Computed values

Q: What does r²SCAN give for Ir1 O6 Pt1 Zn1 (P-31c) (at 600 K)?
A: The frequency below which heat is carried (50%) is 68 cm-1 and the frequency below which heat is carried (90%) is 208 cm-1.

Task: estimate the r²SCAN result for Al5 Cu1 Se8 (C2).
Answer: powder d 8.22 pm/V, largest d with pump and harmonic polarised alike 12.9 pm/V and Miller ratio 0.070 pm/V

Task: estimate the r²SCAN result for CaPd2Si2 (I4/mmm).
Answer: phonon energy below which half of the resistivity at 77 K lies 12 meV

Q: What does HSE give for Cu1 Sm1 Sn1 (P6_3mc)?
A: The undoped Seebeck coefficient with scattering by density of states (300 K) is 16 μV/K, the undoped Seebeck coefficient with scattering by density of states (600 K) is 44 μV/K and the undoped Seebeck coefficient with scattering by density of states (900 K) is 54 μV/K.

Task: estimate the r²SCAN result for alpha-ZrSi (Pnma) (at 300 K) (remark: metallic, and in good metals electrons carry most of the heat; the lattice part leaves out scattering by electrons, so may be too high).
Answer: electronic thermal conductivity by Wiedemann Franz at 300 K 37 W/(m K), lattice thermal conductivity 29 W/(m K), isotopically pure lattice thermal conductivity 32 W/(m K), lattice thermal conductivity in 100 nm grains 14 W/(m K), lattice thermal diffusivity 14 mm²/s, isochoric heat capacity 2.06 MJ/(m³ K) and heat capacity weighted anharmonic linewidth percent of frequency 0.34
In the lab, ZrSi (phase not stated) shows a thermal conductivity of 15.6 W/(m K) (293 K).

Task: estimate the r²SCAN+U result for Ba5 O14 V5 (C2/m).
Answer: highest mode slope 2.0 cm-1/GPa, highest mode Gruneisen parameter 0.23, least Gruneisen parameter of modes from 50 cm-1 -0.04 and bulk modulus 97 GPa

Task: estimate the r²SCAN with spin–orbit coupling result for free carriers (electrons) in Pb3 Sn1 Te4 (P4/mmm) (remark: The undoped crystal's own electrons and holes change the coefficient by 10 μV/K or more up to 10¹⁹ per cm³ at 300 K, up to 10¹⁹ at 600 K and up to 10²⁰ at 900 K, and the second set's often at heavier doping and lower temperature too. Those values hang on the gap, and on giving electrons and holes the same relaxation time. r2SCAN usually makes a gap too narrow. HSE06 gives these bands a gap of 0.06 eV).
Answer: highest power factor over relaxation time (with a coefficient of at least 100 microvolt per K, 300 K) 2.9 ×10¹⁰ W/(m K² s), highest power factor over relaxation time (with a coefficient of at least 100 microvolt per K, 600 K) 18 ×10¹⁰ W/(m K² s) and highest power factor over relaxation time (with a coefficient of at least 100 microvolt per K, 900 K) 56 ×10¹⁰ W/(m K² s)

Q: What does r²SCAN give for Ag2 Ga2 S3 Se1 (C2)?
A: The mean phonon frequency (Ag) is 70 cm-1, the mean phonon frequency (Ga) is 178 cm-1, the mean phonon frequency (Se) is 156 cm-1 and the mean phonon frequency (S) is 261 cm-1.

Task: estimate the r²SCAN+rVV10 result for 1T-Ta2CS2 (P-3m1).
Answer: mean linear thermal expansion at 300 K 7.3 ppm/K, mean linear thermal expansion from 300 to 1000 K 8.1 ppm/K, fully quasi harmonic thermal expansion at 300 K 7.6 ppm/K, mean Gruneisen parameter at 300 K 0.55, thermal pressure at 300 K 1.2 MPa/K and zero point swelling 0.46 % of volume

Q: What does r²SCAN+rVV10 and HSE06 give for C8H8Br2CoN4 (I4_122) (remark: signs depend on the cell's orientation)?
A: The piezoelectric stress coefficient (e14) is -0.03 C/m².

Task: estimate the HSE06 with spin–orbit coupling result for C3 K1 N3 O4 (C2/m).
Answer: undoped Seebeck coefficient with scattering by density of states (900 K) 420 μV/K

Task: estimate the r²SCAN with spin–orbit coupling result for p-type carriers in Cd1 In1 Sb1 Se1 (R3m) (remark: The undoped crystal's own electrons and holes change the coefficient by 10 μV/K or more up to 10¹⁸ per cm³ at 300 K, up to 10¹⁹ at 600 K and up to 10²⁰ at 900 K, and the second set's often at heavier doping and lower temperature too. Those values, of which some even have their sign reversed, hang on the gap, and on giving electrons and holes the same relaxation time. r2SCAN usually makes a gap too narrow. HSE06 gives these bands a gap of 0.18 eV).
Answer: Seebeck coefficient at 300 K (doping 1e+18 per cm³) 92 μV/K, Seebeck coefficient at 300 K (doping 1e+19 per cm³) 141 μV/K and Seebeck coefficient at 300 K (doping 1e+20 per cm³) 58 μV/K

Q: What does r²SCAN+rVV10 give for SrAg2SiSe4 (I222)?
A: The nearest neighbours (Si–Se) is 2.28 Å, the nearest neighbours (Ag–Se) is 2.60 Å and the nearest neighbours (Sr–Se) is 3.25 Å.

Q: What does r²SCAN+U give for Ca1 Co1 O8 P2 Sr1 (P-1) (at 600 K)?
A: The lattice thermal conductivity (a) is 1.2 W/(m K), the lattice thermal conductivity (b) is 1.4 W/(m K) and the lattice thermal conductivity (c) is 1.2 W/(m K).

Q: What does r²SCAN with spin–orbit coupling give for p-type carriers in Ca1 O6 Si1 Te1 (P312) (remark: The holes are so heavy that they may hop rather than move in bands, which the calculation assumes)?
A: The highest power factor over relaxation time (300 K) is 20 ×10¹⁰ W/(m K² s), the highest power factor over relaxation time (600 K) is 23 ×10¹⁰ W/(m K² s) and the highest power factor over relaxation time (900 K) is 23 ×10¹⁰ W/(m K² s).

Task: estimate the r²SCAN with spin–orbit coupling result for free carriers (electrons) in SD-Li2PO2N.
Answer: highest power factor over relaxation time (with a coefficient of at least 100 microvolt per K, 600 K) 8.7 ×10¹⁰ W/(m K² s) and highest power factor over relaxation time (with a coefficient of at least 100 microvolt per K, 900 K) 19 ×10¹⁰ W/(m K² s)

Q: What does r²SCAN with spin–orbit coupling give for MgCd2ZnO4 (Imma) (remark: The undoped crystal's own electrons and holes change the coefficient by 10 μV/K or more up to 10¹⁸ per cm³ at 900 K, and the second set's often at heavier doping and lower temperature too. Those values hang on the gap, and on giving electrons and holes the same relaxation time. r2SCAN usually makes a gap too narrow. HSE06 gives these bands a gap of 1.92 eV)?
A: The undoped Seebeck coefficient (a, 600 K) is -489 μV/K, the undoped Seebeck coefficient (a, 900 K) is -299 μV/K, the undoped Seebeck coefficient (b, 600 K) is -545 μV/K, the undoped Seebeck coefficient (b, 900 K) is -328 μV/K, the undoped Seebeck coefficient (c, 600 K) is -415 μV/K and the undoped Seebeck coefficient (c, 900 K) is -273 μV/K.

Q: What does r²SCAN+rVV10 give for In2 S2 Se2 Zn1 (C2)?
A: The mean on site force constant (Zn) is 100 N/m, the mean on site force constant (In) is 155 N/m, the mean on site force constant (Se) is 128 N/m and the mean on site force constant (S) is 130 N/m.

Q: What does r²SCAN+U give for Mn2VO6 (P42/mnm) (at 300 K)?
A: The lattice thermal conductivity (a) is 22 W/(m K), the lattice thermal conductivity (b) is 22 W/(m K) and the lattice thermal conductivity (c) is 38 W/(m K).

Task: estimate the r²SCAN result for La2AgCuO2Te2 (P-4m2) (remark: signs depend on the cell's orientation).
Answer: Pockels coefficient (r13) 1.58 pm/V and Pockels coefficient (r51) -1.01 pm/V

Q: What does r²SCAN give for Ca1 O7 Ti2 Zn2 (Imm2) (at 600 K)?
A: The frequency below which heat is carried in 100 nm grains (50%) is 84 cm-1 and the frequency below which heat is carried in 100 nm grains (90%) is 409 cm-1.

Task: estimate the r²SCAN result for Ca1 Hf1 O7 Si2 (C2) (at 600 K).
Answer: lattice thermal conductivity 1.9 W/(m K), isotopically pure lattice thermal conductivity 1.9 W/(m K), lattice thermal conductivity in 100 nm grains 1.7 W/(m K), lattice thermal diffusivity 0.64 mm²/s, isochoric heat capacity 2.96 MJ/(m³ K) and heat capacity weighted anharmonic linewidth percent of frequency 7.7

Q: What does r²SCAN give for Cl1 Dy1 O3 Ti1 (C2/m) (at 600 K)?
A: The median speed (heat carriers along the worst direction) is 1.7 km/s and the median lifetime (heat carriers along the worst direction) is 5.4 ps.

Task: estimate the r²SCAN result for Ba1 F6 Os1 (R-3).
Answer: energy above hull 0.0 meV/atom, cohesive energy 4.76 eV/atom, density 6.39 g/cm³ and formation energy with spin-orbit coupling -2.830 eV/atom

Task: estimate the r²SCAN+rVV10 result for B2 Ba2 S6 Sr1 (C2/m).
Answer: vibrational free energy (50 K) 48 meV/atom, vibrational free energy (100 K) 44 meV/atom, vibrational free energy (200 K) 25 meV/atom, vibrational free energy (298 K) -3 meV/atom, vibrational free energy (600 K) -128 meV/atom and vibrational free energy (1000 K) -351 meV/atom

Q: What does r²SCAN give for La2 Mo3 O12 (P-42_1m)?
A: The largest Pockels coefficient is 3.86 pm/V, the largest n3r is 21.8 pm/V and the largest n3r over the permittivity along the field is 2.41 pm/V.

Q: What does r²SCAN+rVV10 give for C2 O4 Sn1 (C2/c)?
A: The volume is 13.3 Å³/atom.

Task: estimate the HSE06 with spin–orbit coupling result for holes in ZnSnSbAs (Cc).
Answer: Seebeck coefficient at 600 K (doping 1e+18 per cm³) 443 μV/K, Seebeck coefficient at 600 K (doping 1e+19 per cm³) 267 μV/K and Seebeck coefficient at 600 K (doping 1e+20 per cm³) 133 μV/K

Task: estimate the r²SCAN result for C1 Ca2 F2 O3 (Pbcn).
Answer: mean phonon frequency (Ca) 213 cm-1, mean phonon frequency (C) 1018 cm-1, mean phonon frequency (O) 504 cm-1 and mean phonon frequency (F) 264 cm-1

Q: What does r²SCAN give for Cu3AsSe4 (I-42m)?
A: The rms displacement along one axis at 298 K (Cu) is 0.128 Å, the rms displacement along one axis at 298 K (As) is 0.095 Å and the rms displacement along one axis at 298 K (Se) is 0.105 Å.

Q: What does r²SCAN give for Nb1 O24 P6 Sb3 (R3)?
A: The elastic constant (C15) is -6.7 GPa.

Q: What does r²SCAN give for Cl2 O3 Si1 Sr2 (I4/m)?
A: The highest phonon frequency is 1064 cm-1, the highest longitudinal phonon frequency at gamma is 1064 cm-1, the mean phonon frequency is 322 cm-1, the Debye temperature of the mean phonon frequency is 618 K, the widest phonon gap is 155 cm-1 and the zero point energy is 59.9 meV/atom.